We ran r²SCAN on IrPd3Ga4 [R3] and found that its elastic constant (C15) is -0.2 GPa.
We ran r²SCAN on pyrite-type AuSb2 and found that its shear modulus is 29.6 GPa, its Young's modulus is 79.2 GPa, its Poisson ratio is 0.34, its density is 9.58 g/cm³, its hydrostatic bulk modulus is 81.5 GPa and its universal anisotropy index is 0.23. Measurements on it find a density of 9.91 g/cm³ (aurostibite, calculated from X-ray cell).
We ran r2SCAN + spin-orbit coupling on C12H8N6O2S [C2/c] and found that its r2SCAN gap with the coupling is 3.10 eV.
When Hf3Au4Ge2 [P-62m] is calculated with r²SCAN, the absorption of a small sphere in water (400 to 700 nm) is 8.9 μm²/μm³ and the absorption of a small sphere in water (700 to 1350 nm) is 5.0 μm²/μm³.
We ran r2SCAN+U on InV2O5 [Cmcm] and found that its plasma frequency is 1.56 eV, its rms Fermi velocity is 2.41 ×10⁵ m/s, its resistivity times mean free path is 50.8 ×10⁻¹⁶ Ω m², its lowest plasma frequency is 0.29 eV, its highest plasma frequency is 2.66 eV and its resistivity times mean free path along best axis is 17.4 ×10⁻¹⁶ Ω m².
We ran r²SCAN on TiNbSb [Pnma] and found that its mean Bader basin volume (Ti) is 12.5 Å³, its mean Bader basin volume (Nb) is 18.3 Å³ and its mean Bader basin volume (Sb) is 26.9 Å³.
We ran r²SCAN on Nb2VFe3 [P63/mmc] and found that its permittivity at 633 nm (ε1) is -2.6 and its permittivity at 633 nm (ε2) is 32.
We ran r2SCAN+U on brownmillerite Ca2FeAlO5 and found that its mean electron effective mass is 26.00 m_e.
When La2MgCoO6 [R-3] is calculated with HSE, the sizes of the largest moments within atomic spheres (Co) is 0.98 μB.
When C8H8CuF6N4Sb [P-1] is calculated with r2SCAN+rVV10, the mean Bader basin volume (Cu) is 14.4 Å³, the mean Bader basin volume (Sb) is 8.2 Å³, the mean Bader basin volume (C) is 10.0 Å³, the mean Bader basin volume (N) is 14.2 Å³, the mean Bader basin volume (H) is 5.7 Å³ and the mean Bader basin volume (F) is 16.6 Å³.
When Ge3(PO4)F3 [P1] is calculated with r²SCAN, the bulk over shear modulus is 1.38, the longitudinal sound speed is 2.73 km/s, the transverse sound speed is 1.66 km/s, the mean sound speed is 1.84 km/s, the Debye temperature is 215 K and the minimum lattice thermal conductivity is 0.52 W/(m K).
We ran r²SCAN on Rh2AgZn3 [Cmmm] (remark: metallic, and in good metals electrons carry most of the heat) and found that its bulk over shear modulus is 2.29, its longitudinal sound speed is 5.04 km/s, its transverse sound speed is 2.65 km/s, its mean sound speed is 2.96 km/s, its Debye temperature is 367 K and its minimum lattice thermal conductivity is 1.0 W/(m K).
When Cs2CaCe2Se6 [C2/m] is calculated with HSE, the calculated band gap is 2.1 eV.
When LaIr2AlB [Cmcm] is calculated with r²SCAN, the quadrupole coupling size (Al) is 7.94 MHz, the highest NQR line (Al) is 2.37 MHz, the field gradient Vzz (B) is -2.27 ×10²¹ V/m², the field gradient's asymmetry (B) is 0.06, the quadrupole coupling size (B) is 2.23 MHz and the highest NQR line (B) is 1.12 MHz.
We ran r2SCAN+rVV10 on Ba2RhPt [R3m] and found that its density is 6.55 g/cm³.
When Pt2InSn [P-6m2] is calculated with r²SCAN, the width of hyperbolic range is 0.00 eV and the mean interband ε2 from 800 to 2500 nm is 12.
When Ta3Nb4Mo4 [C2/m] is calculated with r²SCAN, the reflectance (450 nm) is 57 %, the reflectance (550 nm) is 60 %, the reflectance (633 nm) is 62 % and the reflectance (650 nm) is 62 %.
We ran r²SCAN on RaPr2PdO5 [P4/mbm] and found that its electron mass (in the ab plane) is 3.5 m_e and its electron mass (along c) is 3.0 m_e.
When Li4Al3Ge3O12Cl [P-43n] is calculated with r²SCAN, the electron density of states mass is 0.51 m_e, the effective density of conduction states at 300 K is 9.1e+18 per cm³, the distance to the next conduction band is 1.62 eV, the hole mass is 28 m_e, the hole density of states mass is 38 m_e and the effective density of valence states at 300 K is 5.9e+21 per cm³.
We ran r²SCAN on RhPt12Sb3 [P4/mmm] and found that its states at the Fermi level is 0.64 per eV per atom.
We ran r²SCAN on Mg2Rh2Ge [P4/mbm] and found that its colour CIELAB (L*) is 76, its colour CIELAB (a*) is 0.00, its colour CIELAB (b*) is 2 and its colour CIELAB (C*) is 2.
We ran r²SCAN on La2Ni3PtSb4 [P-4m2] and found that its interband ε2 (3 eV) is 12 and its interband ε2 (5 eV) is 8.3.
When Sc5HfC4 [C2/m] is calculated with r²SCAN, the volume is 16 Å³/atom.
We ran r²SCAN on Pd5InSi [P4/mmm] and found that its mean interband ε2 from 800 to 2500 nm is 28.
We ran r²SCAN on Zr4Os2C [Fd-3m] and found that its mean Bader charge (Zr) is 1.56 e, its mean Bader charge (Os) is -2.06 e and its mean Bader charge (C) is -2.13 e.
When LaCrSe3 [Pnma] is calculated with r²SCAN, the bulk over shear modulus is 1.82, the longitudinal sound speed is 4.57 km/s, the transverse sound speed is 2.58 km/s, the mean sound speed is 2.87 km/s, the Debye temperature is 301 K and the minimum lattice thermal conductivity is 0.67 W/(m K).
We ran r²SCAN on SnGeF6 [C2/m] and found that its electrons per atom (filled shells, Ge 4p) is 0.7, its band centre from the valence band top (filled shells, Ge 4p) is -5.34 eV, its electrons per atom (filled shells, F 2p) is 5.6 and its band centre from the valence band top (filled shells, F 2p) is -3.34 eV.
We ran r²SCAN on Li2TlInS4 [I-4] and found that its electrons per atom (filled shells, S 3p) is 4.8 and its band centre from the valence band top (filled shells, S 3p) is -1.51 eV.
We ran r2SCAN+U on eight-layer shifted hexagonal perovskite Ba8CoNb6O24 and found that its nearest neighbours (Nb–O) is 1.84 Å, its nearest neighbours (Co–O) is 2.14 Å and its nearest neighbours (Ba–O) is 2.72 Å.
When K2LiPaS4 [P2/m] is calculated with r2SCAN+rVV10, the formation energy is -1.7 eV/atom.
We ran r²SCAN on Yb [Fm-3m] and found that its mean Bader charge (Yb) is 0.00 e.
We ran r2SCAN+rVV10 on Ag3IrBr8 [R-3m] and found that its interband ε2 (0.5 eV) is 6.2, its interband ε2 (0.75 eV) is 3.7, its interband ε2 (1 eV) is 1.9, its interband ε2 (1.25 eV) is 1.9, its interband ε2 (1.5 eV) is 1.3 and its interband ε2 (2 eV) is 1.3.